[RPBE on rescaled r2SCAN geometries] Ti₃SiC₂ (P6₃/mmc), H at a vacancy trap on the Si sublattice, nearest neighbors of H: 3 Ti (remark: not checked against measurements): vacancy trapping energy of interstitial hydrogen neglecting zero-point energy (positive when trapping is favorable) = 1.09 eV, H–vacancy binding energy (relative to interstitial H, positive for attraction, with r2SCAN ZPE correction) = 1.01 eV
[r2SCAN] WSi₂ (I4/mmm), H at a vacancy trap on the Si sublattice, 1 W and 4 Si around the hydrogen atom (remark: not checked against measurements): vacancy trapping energy of interstitial hydrogen neglecting zero-point energy (positive when trapping is favorable) = 1.76 eV, E_bind(H_i–vacancy) incl. ZPE (attraction positive) = 1.82 eV